Calculated properties

vdW-DF-cx predicts that a neutral Te-on-Sn antisite (6-fold site) in Sn2Ge3Se3Te2 (Cm) (30-atom cell, from the pure elements) (remark: doubtful: it includes the strain energy of another functional's geometry) has a formation energy of 1.81 eV.